Task: estimate the PBE0-D3(BJ)/SMD//B3LYP-D4 result for H3PO4-induced splitting of ScF2(H2O)-OSc(OH)2(H2O) (Sc2O3 model cluster) at its Sc–O bond under aqueous conditions (3 further explicit waters, etchant at 1 mol/L, an alternative to the lowest path found, a path on which the metal first binds the new group) (remark: this method missed its lab check; the metal has fewer neighbors than in many solids, so may react far more easily than its film; the metal may hold too few waters; ωB97M-V's barriers on metals are below measured ones; forms with a further bridge, which can be much lower, were left out).
Answer: Gibbs free energy of activation ΔG‡ at 25 °C for the greatest climb from the reactants or any previously reached minimum 41.2 kJ/mol

Q: What does ωB97M-V/SMD//B3LYP-D4 give for the aqueous oxidation of the Ge-Si bond of Ge(OH)3-SiH3 (a cluster model of SiGe) by H2O2 with F⁻ (3 further explicit waters, etchant at 1 mol/L, its parts already together, multistep oxidation) (remark: this method missed its lab check; B3LYP-D4 and ωB97M-V disagree, so the saddle may be misplaced; ωB97M-V's barriers for Ge and SiGe are far above those from measured etch rates)?
A: The Gibbs free energy of activation ΔG‡ at 25 °C for the greatest climb from the reactants or any previously reached minimum is 89.3 kJ/mol and the per-bond log10 TST rate (rate in s⁻¹) for 1 M preassociated etchant at T = 25 °C is -2.9.

Q: What does ωB97M-V/SMD//B3LYP-D4 give for HF-mediated Si-O bond rupture of Si(C(CH3)3)(OH)2-OSiH3 in aqueous solution, a cluster model of a low-dielectric-constant film or silane monolayer (3 further explicit waters, etchant at 1 mol/L, an alternative to the lowest path found, associative path) (remark: this method missed its lab check)?
A: The Gibbs free energy of activation ΔG‡ at 25 °C for the greatest climb from the reactants or any previously reached minimum is 83.7 kJ/mol.

Q: What does PBE0-D3(BJ)/SMD//B3LYP-D4 give for Al–P bond oxidation in AlCl2(H2O)-PH2 (AlP cluster model) by aqueous H2O2 (3 further explicit waters, etchant at 1 mol/L, multistep oxidation) (remark: this method missed its lab check; the metal has fewer neighbors than in many solids, so may react far more easily than its film; the metal may hold too few waters; ωB97M-V's barriers on metals are below measured ones)?
A: The Gibbs free energy of activation ΔG‡ at 25 °C for the greatest climb from the reactants or any previously reached minimum is 69.2 kJ/mol and the decadic logarithm of the Eyring–Polanyi rate per bond in s⁻¹ at 25 °C with etchant at 1 mol dm⁻³ is 0.7.

Task: estimate the ωB97M-V/C-PCM//B3LYP-D4 result for the SiH(SiH3)2-H cluster (silicon model) with its Si-H bond oxidized by H2O2 and HF in aqueous solution (3 further explicit waters, etchant at 1 mol/L, its parts already together, one-step oxidation) (remark: this method missed its lab check).
Answer: Gibbs free energy of activation ΔG‡ at 25 °C for the greatest climb from the reactants or any previously reached minimum 151.3 kJ/mol and per-bond log10 TST rate (rate in s⁻¹) for 1 M preassociated etchant at T = 25 °C -13.7

Task: estimate the ωB97M-V/C-PCM//B3LYP-D4 result for the aqueous oxidation of the Si-H bond of SiF3-H by peracetic acid with HF (3 further explicit waters, etchant at 1 mol/L, its parts already together, multistep oxidation) (remark: this method missed its lab check).
Answer: Δ‡G at 25 °C (greatest increase from the reactants or any preceding local minimum, counting those off the path) 86.8 kJ/mol and per-bond log10 TST rate (rate in s⁻¹) for 1 M preassociated etchant at T = 25 °C -2.4

Q: What does r2SCAN-D4/SMD//B3LYP-D4 give for the cleavage of the Si–N bond in the cluster model Si(OSiH3)(NH2)2–NHSiH3 of silicon oxynitride by HF with HCl in water (3 further explicit waters, etchant at 1 mol/L, its parts already together, associative path) (remark: this method missed its lab check; probably overstates the barrier, as another protonated group would leave first; ωB97M-V's Si-N barriers are far below those from measured etch rates)?
A: The Gibbs free energy of activation ΔG‡ at 25 °C for the greatest climb from the reactants or any previously reached minimum is 30.4 kJ/mol and the per-bond log10 TST rate (rate in s⁻¹) for 1 M preassociated etchant at T = 25 °C is 7.5.

Q: What does PBE0-D3(BJ)/SMD//B3LYP-D4 give for Si–C bond cleavage in the SiC or SiCO cluster model SiF3-CH2CH2SiH3 by HF in aqueous solution (3 further explicit waters, etchant at 1 mol/L, associative path) (remark: this method missed its lab check)?
A: The Gibbs free energy of activation ΔG‡ at 25 °C for the greatest climb from the reactants or any previously reached minimum is 133.9 kJ/mol and the decadic logarithm of the Eyring–Polanyi rate per bond in s⁻¹ at 25 °C with etchant at 1 mol dm⁻³ is -10.7.

Task: estimate the r2SCAN-D4/SMD//B3LYP-D4 result for Si–Si bond rupture in aqueous medium with F⁻ as the etching species (silicon represented by the cluster Si(SiH3)(OH)2–SiH3) (6 further explicit waters, etchant at 1 mol/L, associative path) (remark: this method missed its lab check).
Answer: Gibbs free energy of activation ΔG‡ at 25 °C for the greatest climb from the reactants or any previously reached minimum 41.7 kJ/mol and decadic logarithm of the Eyring–Polanyi rate per bond in s⁻¹ at 25 °C with etchant at 1 mol dm⁻³ 5.5